{"compound": "Th3C4N2", "space_group": "C2/m", "method": "r2SCAN", "density [g/cm³]": 8.81, "energy above competing phases [meV/atom]": 83, "cohesive energy [eV/atom]": 7.26, "states at Fermi level [per eV per atom]": 0.17}
{"compound": "rubidium triborate", "space_group": "Cc", "method": "r2SCAN", "density [g/cm³]": 2.96, "cohesive energy [eV/atom]": 6.30}